the gas-phase dissociation CdF⁻ → Cd + F⁻ / ωB97M-V//ωB97X-D3(BJ) (remark: not checked against measurements) / dissociation energy D_0 1.37 eV
monoclinic HfO2, Ba-on-Hf substitution, μ_tot(q = +1) = 1 μB, μ_tot(q = 0) = 0 μB / DFT (r2SCAN) (remark: such energies were too low in their lab check) / photon energy of vertical emission on electron capture at charge +1, if radiative 3.30 eV
Si(111) with one H on every top Si atom after H→F exchange of 7.8 per nm², reaction H(surface) + 1/2 F2(g) → F(surface) + 1/2 H2(g), 1.15 nm² surface cell / RPBE//r²SCAN+rVV10 (remark: r2SCAN+rVV10 missed its lab check on metals) / mean differential reaction energy over the range from zero to this coverage -3.49 eV
Ga-doped wurtzite Al0.67Sc0.33N with Ga on 16.7% of cation sites, (0001) film, +1% biaxial strain, Al24Sc16Ga8N48 SQS cell, homogeneous polarization switching via the h-BN-like structure / DFT (LDA) / spontaneous polarization Ps (half the switched charge along c) 104.8 μC/cm2
TiSi (Pnma), (201) surface, outer planes as cut: TiSi/Si/Si/TiSi at depths of 0.0/0.6/0.9/1.5 Å, axes: 6.5 × 3.6 × 5.0 Å / rev-vdW-DF2 (remark: not checked against measurements) / WF 4.21 eV
methylated amorphous SiO2 with 2.8 Si-CH3/nm² and 1.4 OH/nm² (model of SiOCH), reaction [C2H2O2]H* + RuO4 → [C2H2O2]ORuO2(OH)* at a full inhibitor layer of acetic acid (bound by AcOH + OH* → C2H3O2* + H2O; 0.7 per nm²), 1.45 nm² supercell / optB88-vdW//r²SCAN+rVV10 (remark: not checked against measurements; one patch of a glass that a learned potential made; the slab may have a lower form) / ETS relative to the separated reactants 0.76 eV / transition-state energy relative to the adsorbed state 1.46 eV / ΔEr for forming the adsorbed products from the non-interacting reactants -0.71 eV
interstitial H in amorphous In-Ga-Zn oxide (In:Ga:Zn = 3:1:1), 168-atom sample no. 1 / DFT (r2SCAN) (remark: a learned potential made the glass; not checked against measurements) / arithmetic mean of the energies at all O sites, relative to the lowest-energy form found, at charge +1 0.83 eV / standard deviation of the energy over all O sites, charge +1 0.35 eV
W2CoB2 (Immm) / r²SCAN with spin–orbit coupling (remark: not checked against measurements) / ρ₀λ product along a (constant mean free path approximation) 10.8 ×10⁻¹⁶ Ω m² / ρλ along the b axis at constant λ 8.74 ×10⁻¹⁶ Ω m² / ρλ along the c axis at constant λ 15.2 ×10⁻¹⁶ Ω m² / direction-averaged ρ₀λ product (constant mean free path approximation) 11.0 ×10⁻¹⁶ Ω m²
the reaction cyclo[C(C(C)(CH3))CCC(C)CHCH]* → CH3C(C)C(CC)CHCHCC* on Ru(0001) / rev-vdW-DF2 / transition-state C–C bond length for the bond being broken 1.98 Å / transition-state imaginary-mode wavenumber with immobile slab atoms, sign dropped 334 cm^-1 / net QTAIM charge on the adsorbate in the transition state -1.65 e / zero-point vibrational energy correction to the forward reaction barrier -0.11 eV
BaBi3 (Pm-3m), r2SCAN structure / r²SCAN with spin–orbit coupling (remark: without dispersion, so weakly bound layers or chains may lie too far apart; the lattice has imaginary phonons at 295 K in one or more functionals) / resistivity–mean free path product, constant-λ approximation 18.3 ×10⁻¹⁶ Ω m²
Zn-substituted InAs (F-43m, 3.12% Zn occupancy on the In site, 5.6×10²⁰ cm⁻³), periodically repeated neutral impurity, at the pure host's r2SCAN+rVV10 lattice constants, SOC not included / HSE06 on r²SCAN geometries (remark: not checked against measurements) / doped-to-undoped band velocity ratio at the Fermi surface, corrected for supercell band folding 1 / unfolded spectral weight at the Fermi level 99 % / proportion of the band's wavefunction weight on Zn sites at E = EF 1.2 % / site-projected band weight at the Fermi surface (replaced atom, before doping) 0.8 %
Pca2₁ ZrO2 with La on 12.5% and Ta on 12.5% of the cation sites, fully relaxed at zero stress, one Zr24La4Ta4O64 special quasirandom structure, uniform switching path that exchanges the polar and spacer layers / HSE06 on r²SCAN+rVV10 geometries (remark: the polar phase is strongly distorted) / theoretical band gap (at the transition state) 5.25 eV
planar-constrained hexagonal h-Al0.75Sc0.25N with 8.33% of the cations replaced by Ga, epitaxially strained to the (0001) plane of the wurtzite phase at +3% biaxial strain, single Al32Sc12Ga4N48 SQS / DFT (LDA) (remark: the same calculation in HSE06 missed its lab check) / theoretical band gap (counting any defect levels) 1.70 eV
N2H4* → 2 NH2* on Cp-precovered Mo(110) (2.3 Cp/nm²), surface cell area 1.75 nm² / harmonic transition-state theory on r²SCAN+rVV10//rev-vdW-DF2 (remark: the same calculation in rev-vdW-DF2 missed its lab check on clean surfaces' barriers) / log₁₀ of the forward rate constant kf (s⁻¹) at 200 °C 10.8 / log₁₀ of the forward rate constant kf (s⁻¹) at 300 °C 11.2 / log₁₀ of the forward rate constant kf (s⁻¹) at 400 °C 11.6 / log10 of the site-normalized backward rate constant in s⁻¹ at unit coverages, 300 °C -15.5
4H-SiC (0001) surface with the remaining sites H-covered, reaction SiHCl3(g) → SiCl3* + H* (dissociative adsorption) at two neighbouring top atoms (bare Si and bare Si), 0.98 nm² surface cell / r²SCAN+rVV10 (remark: not checked against measurements; its electronic state is in doubt) / adsorption energy before reaction, E(adsorbed) − E(separated) -0.30 eV / ΔE_rxn from the separated reactants to the product -2.65 eV
bare α-Al2O3(0001), etch step F2(g) → F (on 1 Al) + F (on 1 O) (F2 breaking its F-F bond), 1.37 nm² cell / r²SCAN+rVV10 (remark: not checked against measurements) / reaction energy ΔEr (product relative to isolated reactants) -3.24 eV
Si dangling bond back-bonded to two Si and one O near the HfO2/Si(001) interface, 0.4 Å into the Si from interface 1, the upper (001) face of Si against HfO2, total charge +1, reaction: among the atoms of Si-H + H in a bond of the channel, a step that breaks Si-H, Si-O and Si-H and forms Si-Si, Si-H, O-H and Hf-O / HISS (remark: one path at one site in one model; not checked against measurements) / reaction energy 0.89 eV
zinc-blende GeSi (F-43m), Mn on Ge's site / DD-RSH-CAM (remark: this method missed its lab check on levels) / ZPL position for electron capture by a center of charge 0 0.57 eV
tetragonal (P42/nmc) HfO2 co-doped with Al on 6.25% and Si on 3.12% of the cation sites, with compensating vacancies on 1.56% of the O sites, zero stress, one Hf29Al2SiO63 special quasirandom structure (SQS) / DFT-PBEsol (remark: the same calculation in r2SCAN+rVV10 missed its lab check; the tetragonal cell is distorted, and is tetragonal only on average) / relative energy with respect to the ferroelectric Pca2_1 phase -24.3 meV per formula unit
Si(nPr)(OMe)3 adsorbed on bare α-MoO3(010), coverage 0.77 per nm², reacted: split into SiC3H9O3 (on Mo and O) and C3H7O (with O from the surface, unbound), 1 Si-C bond opened / ωB97M-V//r²SCAN+rVV10 (remark: not checked against measurements; other products may be lower) / reactive chemisorption energy, gas-phase reference (negative = exothermic) -1.40 eV
polar orthorhombic (Pca21) ZrO2, (111) film at +1% biaxial strain, uniform polarization reversal with oxygen crossing the cation planes, through Pbcm / DFT (r2SCAN) (remark: not checked against measurements) / polarization reversal barrier 153.2 meV per formula unit / spontaneous polarization Ps (half the switched charge along c) 69.7 μC/cm2
β-Si3N4 (0001) facet functionalized with NH2 at 6.0/nm² and NH at 6.0/nm², C atom (in C9H17N2Zr; bonded to H, 2 C and Zr; one of 5 alike) of the adsorbed product of the step N-H* + ZrCp(NMe2)3 → N-Zr(C5H5)(NMe2)2* + HNMe2, areal coverage of 0.67 per square nanometer / r²SCAN on r²SCAN+rVV10 geometries (remark: the product may have lower forms) / atoms-in-molecules (AIM) charge on C in the ground state -0.15 e / Q_Bader of C (final state, incl. core-hole charge) -1.27 e / Bader electrons gained by the adsorbate upon core-hole creation (overestimates the charge transfer) 0.13 / full span of initial-state C 1s XPS shifts within the set of like atoms (highest − lowest) 0.14 eV
dissociative electron capture by TiCl3(OSiH3) in the gas phase giving TiCl3 + SiH3O⁻ / PBE0-D3(BJ)//ωB97X-D3(BJ) (remark: not checked against measurements) / thermochemical onset at 0 K 1.51 eV
gaseous Mg(NEtMe)(OH), name: (ethylmethylamido)(hydroxo)magnesium / CCSD(T)//ωB97X-D3(BJ) (remark: not checked against measurements) / ionization energy without geometry relaxation 7.55 eV / adiabatic ionization energy (AIE) 7.31 eV / adiabatic electron affinity 0.33 eV / vertical detachment energy (VDE) of the anion 0.97 eV
Nb(110) with 0.8 Br per nm² on its terrace, etch step *NbBr4 + *Br → NbBr5(g) (the Nb is an adatom, and takes Br from the terrace), 1.23 nm² cell / rev-vdW-DF2//r²SCAN+rVV10 (remark: not checked against measurements; its electronic state is in doubt) / E(adsorbed product, lowest form found) − E(reactant state) 0.85 eV / desorption energy of the gaseous product from its lowest adsorbed form found 6.73 eV
tetragonal (P42/nmc) Hf0.5Zr0.5O2 with N on 3.12% of the anion sites and compensating vacancies on 1.56% of the O sites, clamped to the polar phase's (001) plane at 0% biaxial strain, in its own lowest orientation, one quasi-random Hf16Zr16O61N2 cell / HSE06 on r²SCAN+rVV10 geometries (remark: not checked against measurements; the tetragonal cell is distorted, and is tetragonal only on average) / theoretical band gap (counting any defect levels) 5.18 eV
trisilylamine adsorbed on amorphous InGaZnO4 with 6.9 OH per nm², 0.86 intact molecules per nm² / ωB97M-V//r²SCAN+rVV10 (remark: not checked against measurements; one small patch, and a learned potential made the glass; the surface is metastable, as it has a lower form; at best metastable, as a reacted form is lower in r2SCAN+rVV10) / binding energy to the surface (negative if bound) -0.90 eV
monoclinic Ga2O3, complex of a vacancy on the O sublattice and H in an interstitial position, q = +1, 3-fold coordinated O site, host O–Ga bond lengths 1.84–1.94 Å / DFT (r2SCAN) (remark: such values missed their lab check, which had only other elements; the H fills the vacancy) / initial-state Ga 2p BE shift vs. pristine bulk (one atom, 1.7 Å from defect center) 0.66 eV / initial-state chemical shift of the Ga 2p binding energy with respect to the defect-free host, averaged over 2 atoms located 2.2 Å from the center of the defect 0.89 eV
polar orthorhombic (Pca21) HfO2 with Al on 6.25% of the cation sites and Nb on 6.25% of the cation sites, stress-free, one quasi-random Hf28Al2Nb2O64 cell, uniform polarization reversal with the polar and spacer layers swapping roles / DFT-PBEsol (remark: not checked against measurements) / polarization reversal barrier 52.4 meV per formula unit / energy difference between the reversed and initial states at fixed dopant positions 9.1 meV per formula unit / spontaneous polarization Ps (half the switched charge along c) 49.9 μC/cm2
CHCOH(ads) on Rh(111) / detailed balance with unit sticking on RPBE//rev-vdW-DF2 (remark: the same calculation in rev-vdW-DF2 missed its lab check on binding energies) / log10(kd/s⁻¹) for desorption at 200 °C -9.2 / log10(kd/s⁻¹) for desorption at 300 °C -4.5 / log10(kd/s⁻¹) for desorption at 400 °C -1.2
gas-phase reaction Ge(dmamp)2 + H2O → Ge(OH)(dmamp) + Hdmamp, dmamp: 1-dimethylamino-2-methyl-2-propoxo / transition-state theory on r²SCAN-D4//PBE0-D3(BJ) (remark: not checked against measurements; the barrier from the reactants' complex may be much higher) / log10 of the rate per molecule in s⁻¹ at a co-reactant partial pressure of 100 Pa and 200 °C -3.5 / log10 of the rate per molecule in s⁻¹ at a co-reactant partial pressure of 100 Pa and 300 °C -2.5 / log10 of the rate per molecule in s⁻¹ at a co-reactant partial pressure of 100 Pa and 400 °C -1.9
Mo on Si's site in a stack of amorphous SiO2 between Mo(110) electrodes with 1.8 more O per nm², 2.4 Å from the electrode surface plane at interface 1, coordinated by 4 O, 8.9×10¹³ cm⁻² / DFT-PBEsol (remark: one site in one model; includes another atom's leaving its site; includes a wider rearrangement of the stack; not checked against measurements) / formation energy at the electrode's Fermi level (against bcc Mo and Si) 2.11 eV